DFT results

a-InGaZnO4 at a low density of 5.53 g/cm³, Ga atom (bonded to 4 O; 2.79 Å from the defect) at an O vacancy holding one H (charge -1; as H on metal; the missing O was bonded to 1 In, 1 Ga and 1 Zn; nearest metals Ga at 1.8 Å, Zn at 1.9 Å, In at 2.6 Å, Ga at 2.8 Å and Ga at 3.4 Å) / LAK on r2SCAN geometries (remark: such values missed their lab check; a learned potential made the glass; metals trap two of the electrons, and in HSE06 such forms are almost never as stable as charge +1) / ⁷¹Ga quadrupole coupling C_Q (eQV_zz/h) -16.0 MHz